Calculated properties

r2SCAN predicts that an O atom (bonded to 1 In, 1 Ga and 1 Zn; 2.14 Å from the defect) at interstitial H (charge +1; as a hydroxyl; nearest metals Ga at 2.4 Å, Zn at 2.5 Å, Ga at 2.7 Å, Ga at 3.4 Å and Zn at 3.5 Å) in low-density non-crystalline InGaZnO4 (mass density 5.24 g/cm³) (remark: such values missed their lab check; a learned potential made the glass) has a ¹⁷O quadrupolar coupling constant C_Q of 4.33 MHz and an EFG tensor asymmetry of 0.86.